Computed values

| compound | symmetry | theory | E_f [eV per atom] |
|---|---|---|---|
| La2MgSnO6 | P2_1/c | r2SCAN+rVV10 | -3.15 |
| Y4TiN4 | R-3m | r2SCAN | -1.61 |
| Sr2Co4GaSi3 | P4mm | r2SCAN | -0.38 |
| Nd3NS3 | Pnma | HSE06 | -2.12 |
| YbBr2 | Pbca | r2SCAN | -2.17 |
| RbBiTe2 | R-3m | r2SCANh | -0.74 |
| Ba2Zr3S8 | C2/m | r2SCAN+rVV10 | -1.94 |
| fresnoite-type Ba2VSi2O8 | - | r2SCAN | -3.14 |
| La4Au | C2/m | PBEsol | -0.27 |
| Mn3SiC | Cmcm | r2SCAN | -0.23 |
| Ti6ON2 | P42/mnm | r2SCAN | -1.62 |
| CaYCu4Si4 | P4/mmm | r2SCAN | -0.53 |
| Ca35NbN12Te18 | P1 | r2SCAN+rVV10 | -1.53 |
| Zn16Ge8Si7BN32 | P1 | r2SCANh | -0.61 |
| LaCoAsH | P4/nmm | r2SCAN | -0.85 |
| Bi4Sb2S9 | C2/c | r2SCAN+rVV10 | -0.34 |